Calculated properties

Q: What does PBEsol on r2SCAN geometries give for In at an Pd site in a-Pd80Si20 (arithmetic mean over sites) (remark: the same calculation in r2SCAN missed its lab check; a learned potential made the glass; some hops end in hardly any well; only 2 sites gave a value; sites were chosen for an easy hop of the host's atom)?
A: The excess activation energy of vacancy-mediated hopping over Pd's own (hop barrier difference less vacancy binding) is -0.24 eV.